r2SCAN predicts that Mg4CaGe3 [P4/mmm] has a mean Bader charge on calcium atoms of 1.42 e, a mean Bader charge on magnesium atoms of 1.53 e and a mean Bader charge on germanium atoms of -2.51 e.
r2SCAN predicts that A15 Ta3Sb has a mean Bader charge on tantalum atoms of 0.36 e and a mean Bader charge on antimony atoms of -1.07 e.
r2SCAN+rVV10 predicts that TiLiKTe3 [P2_1/m] has a mean Bader charge on potassium atoms of 0.80 e, a mean Bader charge on lithium atoms of 0.86 e, a mean Bader charge on titanium atoms of 1.55 e and a mean Bader charge on tellurium atoms of -1.07 e.
r2SCAN predicts that BiInZr4N2 [P-6m2] has a mean Bader charge on zirconium atoms of 1.50 e, a mean Bader charge on indium atoms of -1.00 e, a mean Bader charge on bismuth atoms of -0.99 e and a mean Bader charge on nitrogen atoms of -2.00 e.
r2SCAN+rVV10 predicts that YAgLiCl5 [C2/c] has a mean Bader charge on lithium atoms of 0.91 e, a mean Bader charge on silver atoms of 0.60 e, a mean Bader charge on yttrium atoms of 2.19 e and a mean Bader charge on chlorine atoms of -0.74 e.
r2SCAN gives Au2Ni2Y5 [Cmce] a mean Bader charge on yttrium atoms of 1.56 e, a mean Bader charge on nickel atoms of -1.84 e and a mean Bader charge on gold atoms of -2.05 e.
r2SCAN gives LiTaIr2 [Fm-3m] a mean Bader charge on lithium atoms of 0.84 e, a mean Bader charge on tantalum atoms of 1.68 e and a mean Bader charge on iridium atoms of -1.26 e.
r2SCAN gives Zr2Nb3Ga4 [P21/c] a mean Bader charge on zirconium atoms of 1.40 e, a mean Bader charge on niobium atoms of 0.64 e and a mean Bader charge on gallium atoms of -1.18 e.
r2SCAN gives HfBi [Cmcm] a mean Bader charge on hafnium atoms of 1.12 e and a mean Bader charge on bismuth atoms of -1.12 e.
r2SCAN predicts that Y4Se7S [P1] has a mean Bader charge on yttrium atoms of 1.97 e, a mean Bader charge on selenium atoms of -0.93 e and a mean Bader charge on sulfur atoms of -1.37 e.
r2SCAN gives BiRuAs [P2_1/c] a mean Bader charge on ruthenium atoms of -0.22 e, a mean Bader charge on bismuth atoms of 0.37 e and a mean Bader charge on arsenic atoms of -0.15 e.
r2SCAN+rVV10 gives UHSeS [R3m] a mean Bader charge on uranium atoms of 2.04 e, a mean Bader charge on hydrogen atoms of -0.47 e, a mean Bader charge on selenium atoms of -0.70 e and a mean Bader charge on sulfur atoms of -0.86 e.